Calculated properties

DFT (r2SCAN) gives Si hopping between interstitial positions in rhombohedral lanthanum aluminate (space group R-3c) (path: the lowest for long-range travel, charge 0) (remark: rough, as the host's stress is far from linear; depends on the cell's size; a rival form or path lies close; not checked against measurements) an energy barrier to migration with the cell volume changed hydrostatically by -1.5% of 1.818 eV and an energy barrier to migration with the cell volume changed hydrostatically by +1.5% of 1.291 eV.